[DFT-PBEsol] Rb3TeF (Pm-3m, #221), +1% biaxial strain in the (001) plane: lowest Γ-point phonon frequency excluding acoustic modes (imaginary reported as negative) = 45.53 cm^-1
[MACE-MPA-0 (machine-learned potential)] Sr2SiO4 (P21/m, #11): lowest Γ-point phonon frequency excluding acoustic modes (imaginary reported as negative) = -45.52 cm^-1
[DFT-r2SCAN] Tl2LaAcSe2S2 (P2/m, #10), +1.5% shear strain between [010] and [100]: lowest Γ-point phonon frequency excluding acoustic modes (imaginary reported as negative) = 18.44 cm^-1, ε_∞ (isotropic average) = 6.371, long-wavelength index of refraction (isotropic average) = 2.524
[PET-OMAD-S (machine-learned potential)] tetragonal zircon VBiO4 (I41/amd, #141), +2.25% biaxial strain in the (001) plane: lowest Γ-point phonon frequency excluding acoustic modes (imaginary reported as negative) = 55.22 cm^-1
[DFT-r2SCAN] changchengite (BiIrS): lowest Γ-point phonon frequency excluding acoustic modes (imaginary reported as negative) = 85.18 cm^-1, ε_∞ (isotropic average) = 19.40, long-wavelength index of refraction (isotropic average) = 4.405, optical anisotropy Δn (n_e − n_o) = 0.000
[DFT-HSE06] PtSrO3 (P63mc, #186): lowest Γ-point phonon frequency excluding acoustic modes (imaginary reported as negative) = -148.9 cm^-1
[DFT-r2SCAN] MnNb8 (I4/mmm, #139): lowest Γ-point phonon frequency excluding acoustic modes (imaginary reported as negative) = 98.02 cm^-1
[MACE-MPA-0 (machine-learned potential)] Ni5Cr (Cmmm, #65): lowest Γ-point phonon frequency excluding acoustic modes (imaginary reported as negative) = 160.4 cm^-1
[r2SCAN+D3(BJ)] ordered TiS0.5Se0.5Te (P3m1, #156): lowest Γ-point phonon frequency excluding acoustic modes (imaginary reported as negative) = 23.16 cm^-1
[DFT-r2SCAN] Bi2GeO5 (Cmc21, #36), +0.75% biaxial strain in the (100) plane: lowest Γ-point phonon frequency excluding acoustic modes (imaginary reported as negative) = 58.27 cm^-1, ε_∞ (isotropic average) = 4.809, long-wavelength index of refraction (isotropic average) = 2.193
[DFT-r2SCAN] In2Ba3O6 (I4/mmm, #139): lowest Γ-point phonon frequency excluding acoustic modes (imaginary reported as negative) = 59.92 cm^-1
[DFT-r2SCAN] ScSrBaSbO6 (Cm, #8): lowest Γ-point phonon frequency excluding acoustic modes (imaginary reported as negative) = 23.43 cm^-1, ε_∞ (isotropic average) = 4.045, long-wavelength index of refraction (isotropic average) = 2.011